{"compound": "As substitutional at the Se site of freestanding single-layer 2H-WSe₂", "method": "HSE06", "remark": "depends on the cell's size; not checked against measurements", "formation energy when neutral (from solid As and solid Se) [eV]": 1.84}
{"compound": "Ga substitutional at the W site of freestanding single-layer 2H-WS₂", "method": "HSE06", "remark": "not checked against measurements", "formation energy when neutral (from solid Ga and bcc W) [eV]": 4.94}
{"compound": "Pt substitutional at the S site of freestanding single-layer 2H-MoS₂", "method": "rev-vdW-DF2", "remark": "a lower bound, as the guest's own compounds aren't counted; not checked against measurements", "formation energy when neutral (Mo-rich, with Pt from fcc Pt) [eV]": 1.72, "formation energy when neutral (S-rich, with Pt from fcc Pt) [eV]": 3.06}
{"compound": "W_Mo with an adjacent Te vacancy in freestanding single-layer 2H-MoTe₂", "method": "rev-vdW-DF2", "remark": "not checked against measurements", "formation energy when neutral (from bcc W, bcc Mo and solid Te) [eV]": 2.94}
{"compound": "Ir on Pt's site beside a vacancy of Se in free-standing monolayer 1T-PtSe2", "method": "r2SCAN+rVV10", "remark": "depends on the cell's size; a lower bound, as the guest's own compounds aren't counted; not checked against measurements", "formation energy when neutral (Pt-rich, with Ir from fcc Ir) [eV]": 2.15, "formation energy when neutral (Se-rich, with Ir from fcc Ir) [eV]": 1.62}
{"compound": "Ge on Se's site in free-standing monolayer 2H-MoSe2", "method": "r2SCAN+rVV10", "remark": "not checked against measurements", "formation energy when neutral (from diamond-structure Ge and solid Se) [eV]": 3.00}
{"compound": "iodine adatom on free-standing monolayer hexagonal BN", "method": "HSE06", "remark": "not checked against measurements", "formation energy when neutral (from solid I) [eV]": 1.04}
{"compound": "Au adatom, S side, on free-standing monolayer Janus 2H-MoSSe", "method": "HSE06", "remark": "not checked against measurements", "formation energy when neutral (from fcc Au) [eV]": 2.44}